Computed values

We ran MEAM (force field) on Fe$_3$CoNi (space group Fmm2) (biaxial ε$_∥$ = -3.6%, (100) plane) and found that its volume is 11.5 Å³ per atom.